Relaxed structures from a DFT study of an ordered monolayer of the amine C8H19N (R-NH2 → RNH2*, R = octyl) on bare Re(0001)

They can include metastable forms, forms that only their symmetry keeps from distorting, and reference structures, such as a clean host or a free molecule. Many lattices were held, and may come from another functional. Learned potentials proposed many of the starting structures, and made any amorphous part.

A slab (8 C, 19 H, 1 N and 12 Re atoms), relaxed in rev-vdW-DF2 with the first 6 atoms held:
40
Lattice="0 4.7658 0 -4.1273 -2.3829 0 0 0 36" pbc="T T F"
Re -1.376 -0.794 1
Re -2.752 1.589 1
Re 0 1.589 1
Re -2.752 -1.589 3.226
Re -1.376 0.794 3.226
Re 0 3.177 3.226
Re -4.124 -0.794 5.534
Re -1.391 -0.795 5.53
Re -2.757 1.605 5.532
Re -1.388 0.802 7.615
Re -0.012 3.175 7.616
Re -2.75 -1.584 7.719
N -2.885 -1.555 10.038
H -3.83 -1.157 10.129
H -2.935 2.221 10.308
H -1.764 0.167 10.366
H -0.953 3.426 10.81
C -1.925 -0.811 10.869
C -2.373 -0.599 12.312
H -3.364 -0.104 12.307
H -1.213 1.201 12.567
H -2.522 3.191 12.814
C -1.392 0.253 13.111
H -0.41 4.508 13.155
C -1.866 0.57 14.528
H -2.853 1.071 14.48
H -0.725 2.389 14.747
H -2.034 -0.374 15.081
C -0.895 1.45 15.309
H -4.036 -1.435 15.358
C -1.363 1.784 16.724
H -2.347 2.289 16.678
H -0.222 3.603 16.929
H -1.531 0.847 17.289
H -3.525 -0.221 17.525
C -0.382 2.664 17.492
C -0.839 2.985 18.914
H -1.812 3.506 18.913
H -0.115 3.63 19.437
H -0.959 2.065 19.509

A slab (8 C, 19 H, 1 N and 12 Re atoms), relaxed in rev-vdW-DF2 with the first 6 atoms held:
40
Lattice="0 4.7658 0 -4.1273 -2.3829 0 0 0 36" pbc="T T F"
Re -1.376 -0.794 1
Re -2.752 1.589 1
Re 0 1.589 1
Re -2.752 -1.589 3.226
Re -1.376 0.794 3.226
Re 0 3.177 3.226
Re -1.377 -0.792 5.53
Re -2.772 1.591 5.533
Re -0.011 1.606 5.537
Re -1.375 0.794 7.617
Re -2.756 3.172 7.615
Re -0.014 3.187 7.722
N -4.11 0.687 10.045
H -3.996 -0.331 10.143
H -3.225 1.131 10.321
H -2.034 3.188 10.363
H -1.137 -0.114 10.779
C -1.11 3.548 10.864
H -1.009 1.978 12.339
C -1.076 3.084 12.318
H -3.217 -1.579 12.552
H -0.163 3.455 12.821
C -2.313 -1.245 13.098
H -2.366 -0.139 13.119
H -2.301 1.876 14.504
C -2.361 2.981 14.528
H -0.382 0.689 14.724
H -1.465 3.319 15.081
C -3.615 -1.361 15.287
H -3.667 -0.255 15.306
C -3.69 -1.892 16.718
H -3.645 1.767 16.708
H -1.711 0.596 16.898
H -2.8 -1.558 17.283
C -0.82 0.935 17.459
H -0.865 2.04 17.455
C -0.888 0.428 18.898
H -0.874 4.091 18.934
H -1.806 0.767 19.405
H -0.028 0.789 19.486

A slab (8 C, 19 H, 1 N and 12 Re atoms), relaxed in rev-vdW-DF2 with the first 6 atoms held:
40
Lattice="0 4.7658 0 -4.1273 -2.3829 0 0 0 36" pbc="T T F"
Re -1.376 -0.794 1
Re -2.752 1.589 1
Re 0 1.589 1
Re -2.752 -1.589 3.226
Re -1.376 0.794 3.226
Re 0 3.177 3.226
Re -2.77 1.588 5.535
Re -0.009 1.602 5.533
Re -1.376 3.971 5.534
Re -2.759 -1.576 7.618
Re -1.384 0.799 7.615
Re -0.011 3.177 7.717
N -0.026 3.314 10.046
H -4.061 1.953 10.133
H -2.082 3.107 10.221
H -3.272 0.504 10.352
H -1.15 1.714 10.781
C -1.184 2.82 10.81
H -1.351 -0.308 12.203
C -1.311 3.35 12.236
H -2.295 3.026 12.63
H -3.356 0.864 12.863
C -0.224 2.916 13.219
H -0.185 1.809 13.255
H -0.511 -0.193 14.578
C -0.474 3.466 14.623
H -1.481 3.149 14.959
H -2.562 0.997 15.354
H -3.519 -0.45 15.701
C -3.57 0.657 15.666
H -3.934 2.301 17.022
C -3.886 1.195 17.06
H -0.773 3.246 17.355
H -1.876 1.118 17.86
C -2.89 0.774 18.139
H -2.834 -0.331 18.172
C -3.26 1.313 19.521
H -3.286 2.416 19.521
H -0.131 3.342 19.828
H -2.54 0.996 20.291

A slab (16 C, 38 H, 2 N and 28 Re atoms), relaxed in rev-vdW-DF2 with the first 14 atoms held:
84
Lattice="-6.8788 -7.1486 0 4.1273 -2.3829 0 0 0 36" pbc="T T F"
Re -2.752 -7.943 1
Re -4.127 -5.56 1
Re -1.376 -5.56 1
Re -2.752 -3.177 1
Re 0 -3.177 1
Re 2.751 -3.177 1
Re 1.376 -0.794 1
Re -5.503 -6.354 3.226
Re -2.751 -6.354 3.226
Re 0 -6.354 3.226
Re -1.376 -3.971 3.226
Re 1.376 -3.971 3.226
Re 0 -1.589 3.226
Re 2.752 -1.589 3.226
Re -2.77 -7.926 5.531
Re -4.142 -5.566 5.535
Re -1.414 -5.563 5.547
Re -2.772 -3.176 5.522
Re -0.024 -3.161 5.545
Re 2.745 -3.179 5.535
Re 1.344 -0.801 5.538
Re -5.504 -6.337 7.619
Re -0.002 -6.324 7.624
Re -1.38 -3.974 7.632
Re 1.349 -3.988 7.622
Re 2.743 -1.594 7.613
Re -2.786 -6.364 7.737
Re -0.008 -1.578 7.734
N -2.633 -6.214 10.026
N 0.082 -1.568 10.046
H -1.613 -6.313 10.137
H -2.855 -5.226 10.206
H 2.129 -4.234 10.202
H 0.429 -0.614 10.2
H 0.856 -2.205 10.268
H -3.263 -8.129 10.57
H -0.756 -3.976 10.83
H -4.41 -6.833 10.948
C -1.117 -1.859 10.877
C -3.336 -7.1 10.974
H 2.879 -3.437 11.623
C -1.033 -3.207 11.58
H -2.048 -3.469 11.936
H -1.654 -7.118 12.308
C -2.757 -7.026 12.386
H 0.975 -3.086 12.419
H -3.136 -9.098 12.831
H -2.945 -6.025 12.819
C -0.064 -3.242 12.764
H 0.047 -5.403 12.882
C -3.26 -8.117 13.329
H -0.285 -2.395 13.442
H -4.347 -8.001 13.517
C -0.144 -4.546 13.559
H -1.18 -4.678 13.928
H -5.535 -5.758 14.43
H 1.862 -4.531 14.379
C -2.494 -8.148 14.653
C 0.819 -4.602 14.743
H 0.079 -0.75 14.92
H -3.308 -4.376 14.97
H -2.689 -7.217 15.22
H 0.662 -3.709 15.379
C -2.805 -9.363 15.526
C 0.659 -5.858 15.599
H 3.01 -2.202 15.832
H -0.386 -5.924 15.959
H -4.975 -7.041 16.439
H -1.475 -3.469 16.436
C -6.035 -7.068 16.761
C -2.519 -3.518 16.797
H 0.757 -2.066 16.973
H -2.533 -5.681 17.094
H -2.053 -8.55 17.39
H 1.457 -4.991 17.407
C 0.612 -1.171 17.607
C -2.709 -4.757 17.671
H -0.442 -1.202 17.937
H -3.736 -4.808 18.068
H -4.281 -8.382 18.507
H -2.016 -4.761 18.527
C 1.54 -1.242 18.819
H 1.372 -2.156 19.409
H -5.494 -7.528 19.487

A slab (16 C, 38 H, 2 N and 28 Re atoms), relaxed in rev-vdW-DF2 with the first 14 atoms held:
84
Lattice="-6.8788 2.3829 0 -5.503 -4.7658 0 0 0 36" pbc="T T F"
Re -8.255 -3.177 1
Re -5.503 -3.177 1
Re -9.63 -0.794 1
Re -6.879 -0.794 1
Re -4.127 -0.794 1
Re -1.376 -0.794 1
Re -5.503 1.589 1
Re -6.879 -3.972 3.226
Re -11.006 -1.589 3.226
Re -8.255 -1.589 3.226
Re -5.503 -1.589 3.226
Re -2.752 -1.589 3.226
Re -6.879 0.794 3.226
Re -4.127 0.794 3.226
Re -8.245 -3.179 5.514
Re -5.5 -3.18 5.517
Re -9.618 -0.784 5.536
Re -4.106 -0.806 5.527
Re -5.509 1.58 5.537
Re -6.872 -0.78 5.551
Re -1.369 -0.812 5.564
Re -6.863 -3.946 7.629
Re -10.995 -1.595 7.607
Re -8.254 -1.61 7.632
Re -5.517 -1.598 7.613
Re -4.104 0.799 7.606
Re -2.769 -1.585 7.71
Re -6.849 0.802 7.75
N -3.024 -1.68 10
H -4.005 -1.993 10.074
H -5.942 -0.063 10.133
N -6.58 0.743 10.087
H -9.332 -0.084 10.34
H -10.537 -2.657 10.394
H -1.832 -0.015 10.427
H -3.546 0.294 10.414
H -7.456 0.427 10.517
H -5.274 -4.369 10.586
C -2.795 -0.439 10.764
C -6.029 1.898 10.833
C -2.819 -0.58 12.28
C -5.93 1.71 12.347
H -6.89 -3.753 12.535
H -9.927 -1.524 12.62
H -2.151 -1.408 12.59
H -3.83 -0.868 12.628
H -5.264 0.858 12.58
H -8.561 -3.229 12.674
H -4.706 -3.324 12.774
H -6.921 1.444 12.761
C -10.921 -1.788 13.036
C -2.369 0.718 12.951
C -2.266 0.613 14.468
C -10.816 -1.896 14.558
H -6.276 -2.607 14.702
H -1.597 -0.23 14.729
H -10.15 -2.737 14.824
H -9.323 -0.344 14.765
H -4.101 -2.157 14.947
H -7.932 -2.036 14.893
H -3.253 0.343 14.89
H -11.806 -2.154 14.979
C -7.257 -2.878 15.135
C -10.303 -0.611 15.209
C -7.127 -3.01 16.651
C -10.158 -0.682 16.729
H -6.457 -3.859 16.888
H -5.624 -1.48 16.921
H -1.786 -1.511 16.855
H -9.478 -1.511 16.997
H -3.438 -0.934 17.05
H -8.11 -3.284 17.081
H -7.276 -0.903 17.117
H -4.253 -3.319 17.185
C -6.607 -1.752 17.345
C -2.755 -1.759 17.329
C -2.588 -1.79 18.847
C -6.491 -1.931 18.858
H -5.808 -2.761 19.106
H -2.201 -0.832 19.227
H -8.764 -0.197 19.155
H -7.471 -2.173 19.303
H -3.548 -1.986 19.35
H -6.112 -1.024 19.353

A slab (16 C, 38 H, 2 N and 28 Re atoms), relaxed in rev-vdW-DF2 with the first 14 atoms held:
84
Lattice="-6.8788 -7.1486 0 4.1273 -2.3829 0 0 0 36" pbc="T T F"
Re -2.752 -7.943 1
Re -4.127 -5.56 1
Re -1.376 -5.56 1
Re -2.752 -3.177 1
Re 0 -3.177 1
Re 2.751 -3.177 1
Re 1.376 -0.794 1
Re -5.503 -6.354 3.226
Re -2.751 -6.354 3.226
Re 0 -6.354 3.226
Re -1.376 -3.971 3.226
Re 1.376 -3.971 3.226
Re 0 -1.589 3.226
Re 2.752 -1.589 3.226
Re -2.77 -7.931 5.538
Re -4.134 -5.57 5.542
Re -1.408 -5.564 5.538
Re -2.768 -3.173 5.513
Re -0.024 -3.156 5.545
Re 2.743 -3.174 5.539
Re 1.344 -0.802 5.543
Re -4.124 -8.736 7.625
Re -5.518 -6.343 7.624
Re -0.033 -6.323 7.606
Re -1.393 -3.965 7.618
Re 1.36 -3.992 7.616
Re -2.775 -6.356 7.744
Re 0.004 -1.591 7.751
H -3.04 -4.901 9.911
N -2.952 -5.926 10.022
H 1.184 -3.641 10.005
N 0.258 -1.764 10.065
H 1.092 -1.172 10.184
H -3.886 -6.27 10.28
H -0.535 -1.273 10.496
H -0.959 -6.184 10.611
H -0.481 -3.653 10.583
C 0.469 -3.096 10.666
H -2.052 -8.387 10.937
C -1.963 -6.237 11.075
C -2.199 -7.6 11.704
H -2.006 -5.464 11.87
H -2.132 -2.651 11.873
H -3.259 -7.676 12.023
C 1.015 -3.115 12.092
H 1.959 -2.531 12.13
H 0.349 -5.137 12.491
H -4.362 -5.428 12.595
C 1.282 -4.547 12.568
H 0.313 -2.613 12.786
C -1.295 -7.817 12.917
H -5.597 -7.589 13.016
H -1.404 -6.954 13.604
C -5.713 -6.718 13.688
H -1.307 -4.159 13.794
H -2.647 -9.102 14.01
C 1.813 -4.636 13.999
H -1.38 -1.664 14.087
H -2.984 -4.282 14.336
C -2.057 -3.689 14.46
H -3.753 -6.893 14.583
H 1.089 -4.158 14.687
C -4.812 -6.89 14.911
H 1.908 -1.892 15.057
H -4.921 -6.006 15.57
C -5.098 -8.158 15.712
H -0.582 -5.701 15.716
C -1.585 -3.795 15.91
H -0.653 -3.21 16.041
H 0.718 -1.013 16.025
H -2.274 -5.82 16.209
C -1.348 -5.236 16.365
H -3.147 -8.305 16.634
H -2.335 -3.325 16.574
C -4.209 -8.313 16.947
H 2.523 -3.335 17.113
H -4.338 -7.429 17.6
C 2.373 -2.438 17.737
C -0.921 -5.338 17.828
H 0.008 -4.773 18.013
H -0.742 -6.383 18.13
H 1.328 -2.448 18.088
H -1.695 -4.926 18.495
H 3.023 -2.531 18.621

A slab (8 C, 19 H, 1 N and 16 Re atoms), relaxed in rev-vdW-DF2 with the first 8 atoms held:
44
Lattice="-2.7515 -4.7658 0 4.1273 -2.3829 0 0 0 36" pbc="T T F"
Re 1.376 -5.56 1
Re 0 -3.177 1
Re 2.751 -3.177 1
Re 1.376 -0.794 1
Re -1.376 -3.971 3.226
Re 1.376 -3.971 3.226
Re 0 -1.589 3.226
Re 2.752 -1.589 3.226
Re 1.373 -5.56 5.541
Re -1.397 -5.534 5.538
Re -0.031 -3.169 5.538
Re 2.736 -3.168 5.516
Re 1.361 -3.95 7.615
Re -0.015 -1.581 7.629
Re 2.719 -1.598 7.615
Re -1.39 -3.956 7.739
N -1.501 -4.038 10.045
H -2.232 -4.753 10.124
H 1.617 -4.6 10.206
H -0.632 -4.467 10.387
H 0.048 -1.988 10.398
C 2.268 -5.227 10.849
C -0.638 -2.044 11.273
H 3.162 -3.391 11.489
H 1.683 -5.53 11.743
H 1.987 -1.593 12.118
H 0.495 -3.608 12.286
C 0.104 -2.594 12.492
C 1.251 -1.687 12.942
H 0.857 -0.664 13.113
H -0.612 -2.712 13.331
H 1.064 -5.874 13.903
H 2.379 -3.179 14.035
C 1.953 -2.172 14.209
C 0.301 -5.994 14.698
H -0.128 -4.985 14.858
H 1.201 -2.301 15.013
H -1.277 -2.98 15.691
H 0.045 -0.316 15.82
C 0.986 -6.461 15.983
C 2.071 -5.496 16.461
H 1.649 -4.5 16.674
H 2.975 -1.82 16.775
H -1.564 -3.473 17.377

A slab (8 C, 19 H, 1 N and 16 Re atoms), relaxed in rev-vdW-DF2 with the first 8 atoms held:
44
Lattice="2.7515 4.7658 0 -5.503 0 0 0 0 36" pbc="T T F"
Re -2.751 1.589 1
Re 0 1.589 1
Re -1.376 3.971 1
Re 1.376 3.971 1
Re -4.127 0.794 3.226
Re -1.376 0.794 3.226
Re -2.751 3.177 3.226
Re 0 3.177 3.226
Re -2.751 1.607 5.54
Re 0 1.589 5.524
Re -1.387 3.965 5.538
Re 1.391 3.964 5.539
Re -4.126 0.788 7.616
Re -1.383 0.793 7.616
Re 0.002 3.173 7.617
Re -2.748 3.188 7.742
N -2.811 3.067 10.037
H -3.458 2.276 10.126
H -1.884 2.726 10.322
H 1.5 4.763 10.295
H -4.233 0.502 10.435
C 2.236 4.191 10.893
C -4.868 0.32 11.329
H 0.22 1.303 11.629
H 1.713 3.794 11.784
H -0.738 3.611 12.147
H -2.322 1.073 12.233
C -1.277 4.523 12.478
C -3.02 0.765 13.034
H -3.561 1.686 13.333
H -1.949 4.197 13.296
H 1.051 4.073 13.946
H -0.514 1.538 13.977
C -2.228 0.24 14.232
C -1.218 1.247 14.781
H -0.18 4.716 15.036
H -1.747 2.178 15.066
H -4.21 2.057 15.741
H -2.646 4.57 15.701
C -0.427 0.733 15.985
C 0.571 1.76 16.521
H -1.132 0.443 16.786
H 0.055 2.676 16.855
H -4.36 1.368 17.377

A slab (8 C, 19 H, 1 N and 16 Re atoms), relaxed in rev-vdW-DF2 with the first 8 atoms held:
44
Lattice="-2.7515 -4.7658 0 4.1273 -2.3829 0 0 0 36" pbc="T T F"
Re 1.376 -5.56 1
Re 0 -3.177 1
Re 2.751 -3.177 1
Re 1.376 -0.794 1
Re -1.376 -3.971 3.226
Re 1.376 -3.971 3.226
Re 0 -1.589 3.226
Re 2.752 -1.589 3.226
Re 1.357 -5.552 5.518
Re -0.022 -3.152 5.539
Re 2.745 -3.178 5.534
Re 1.34 -0.792 5.54
Re 0.005 -6.33 7.615
Re -1.379 -3.966 7.63
Re 1.356 -3.982 7.618
Re -0.02 -1.578 7.74
N 0.266 -1.566 10.031
H 1.166 -1.064 10.042
H 0.468 -2.545 10.268
H 1.66 -4.425 10.5
H 3.105 -2.404 10.616
C 3.474 -3.361 11.033
C 2.325 -4.298 11.381
H -1.396 -2.927 11.582
H -0.089 -0.74 11.957
H -0.292 -4.896 12.216
H 1.127 -2.809 12.421
C 1.549 -3.816 12.608
C 0.433 -4.766 13.046
H 0.862 -5.77 13.231
H 2.254 -3.683 13.452
H 0.632 -0.648 14.024
H -0.748 -3.293 14.107
C -0.291 -4.283 14.303
C -1.362 -5.245 14.815
H 1.847 -1.469 15.008
H 0.455 -4.114 15.105
H 2.975 -3.52 15.837
H 1.605 -6.152 15.888
C -2.061 -4.756 16.084
C -0.37 -0.964 16.597
H 0.075 -1.943 16.838
H -1.304 -4.584 16.872
H 3.263 -2.969 17.505
